Simulation summary

DFT-r2SCAN run on a-InGaZnO4, O atom (bonded to 1 In, 1 Ga and 2 Zn; 2.86 Å from the defect) at an O vacancy (charge 0; the missing O was bonded to 1 In and 2 Ga; nearest metals Ga at 1.9 Å, In at 2.2 Å, Ga at 3.0 Å, In at 3.0 Å and Zn at 3.5 Å) (remark: not checked against measurements; a learned potential made the glass; includes a lasting rearrangement of the glass; with the core hole its sign may differ) finished: O 1s binding energy shift without final-state effects, relative to the O average in the defect-free film = 0.56 eV, initial-state contribution to the O 1s binding energy shift, referenced to the same atom with no defect present = 0.08 eV
r²SCAN+rVV10 run on In_5 on Ru(0001)-(2×2)-O (0.25 ML, hcp sites), most stable flat-lying geometry (remark: the slab's magnetism may be an artefact) finished: minimum In–In distance within the cluster = 2.99 Å, nearest-neighbor distance to a surface Ru atom = 2.70 Å, Bader charge transfer from the cluster to the support (positive when the cluster loses electrons) = 1.86 e, Hirshfeld-partitioned net spin moment on the supported cluster = 0.0 μ_B, adhesion energy of the cluster to the support, without cluster relaxation energy (positive = attractive) = 10.57 eV
optB88-vdW//rev-vdW-DF2 run on reaction Ir(acac)3* → Ir(CH3C(O)CC(CH3)O)(acac)2* + H* on Ir(111) precovered with 3.7 NH per nm², 1.61 nm² cell, acac: acetylacetonate (remark: the same calculation in rev-vdW-DF2 missed its lab check on clean surfaces' barriers; the layer rearranges into a higher form than its reference, and a lower one may exist; the search may have missed a lower arrangement of the layer) finished: ETS − EIS, with the adsorbed reactant as initial state = 0.93 eV
DFT-r2SCAN run on P replacing Si at the (211) twin in C11b-structured WSi2, most compressed Si substitutional site, solute coverage 1/0.85 nm⁻² (remark: not checked against measurements) finished: bulk-to-segregation-site energy difference for the solute, substitutional in bulk WSi2 as reference (negative = exothermic segregation) = -0.50 eV